Computed values

| compound | case | method | remark | result |
|---|---|---|---|---|
| H$_2$* → 2 H* on Cp-precovered Ru(10-15) (2.4 Cp/nm²) | 1.69 nm² cell | optB88-vdW//rev-vdW-DF2 | the same calculation in rev-vdW-DF2 missed its lab check on clean surfaces' barriers; the search may have missed a lower arrangement of the layer | activation barrier from the adsorbed reactant 0.01 eV; reverse activation barrier from the separately adsorbed products 0.63 eV; energy of the transition state relative to the gas-phase reactant -0.47 eV |
| surface reaction CH$_3$C(CH$_3$)NH_ads → CH$_3$C(CH$_3$)N_ads + H_ads on single-crystal Mo(111) | - | rev-vdW-DF2 | this method missed its lab check | activation barrier from the adsorbed reactant 0.98 eV; energy of the transition state relative to the gas-phase reactant -1.11 eV |